* MnCo5Pt4 intermetallic [C2/m, monoclinic], (510) surface: r2SCAN work function 4.91 eV
* magnesium chromium nitride (Mg2CrN3) [P-1, triclinic], (212) surface: r2SCAN work function 3.81 eV
* Hf3CuBe5 intermetallic [P-62m, hexagonal], (30-32) surface: r2SCAN work function 3.92 eV
* WGa2 [Cmcm], (010) surface: r2SCAN work function 4.31 eV
* palladium telluride (Pd20Te7) [R-3, rhombohedral], (0001) surface: r2SCAN work function 4.66 eV
* alpha-RhBi2(100) surface: r2SCAN+rVV10 work function 4.47 eV
* silver titanium sulfide (AgTi3S6) [P-31m, trigonal], (11-22) surface: r2SCAN work function 5.56 eV
* tantalum tungsten silicide (TaWSi4) [P4/mmm, tetragonal], (110) surface: r2SCAN work function 4.16 eV
* Y4RhSn4 [C2/m], (10-1) surface: r2SCAN work function 3.37 eV
* B2 Fe5 Si1(001) surface [I4/mcm, tetragonal]: r2SCAN work function 4.69 eV
* C2 Mo1 N2 Nb1 Zr4(001) surface [Pmma, orthorhombic]: r2SCAN work function 2.40 eV
* Ta3MoS6 [P63/mcm], (0001) surface: r2SCAN+rVV10 work function 4.03 eV
* NbPt intermetallic [P4/nmm, tetragonal], (001) surface: r2SCAN work function 4.61 eV
* Zr2Sn intermetallic [Pnma, orthorhombic], (010) surface: r2SCAN work function 4.03 eV
* actinium tin oxide (Ac2SnO) [Cmcm, orthorhombic], (132) surface: r2SCAN work function 2.67 eV
* Al1 Ge1 Si4 Ti3(191) surface [Cmcm, orthorhombic]: r2SCAN work function 4.40 eV
* tricobalt boride(001) surface [Pnma, orthorhombic]: r2SCAN work function 4.74 eV
* MoNiPd intermetallic [Pmmn, orthorhombic], (111) surface, no spin: r2SCAN work function 4.47 eV
* strontium beryllium zinc silicide (Sr3Be2ZnSi3) [Cmcm, orthorhombic], (310) surface: r2SCAN work function 3.43 eV
* iron gallium boride (Fe3GaB4) [Pmmm, orthorhombic], (001) surface: r2SCAN work function 4.54 eV
* palladium niobium sulfide (PdNb9S16) [P-3m1, trigonal], (0001) surface: r2SCAN work function 5.22 eV
* copper aluminum hafnium nitride (CuAl2Hf2N5) [R-3m, rhombohedral], (0001) surface: r2SCAN work function 4.72 eV
* cobalt aluminum silicide (Co4Al5Si) [P3m1, trigonal], (11-20) surface: r2SCAN work function 4.67 eV
* zirconium ruthenium nitride (Zr8Ru2N5) [P4/mmm, tetragonal], (110) surface: r2SCAN work function 3.21 eV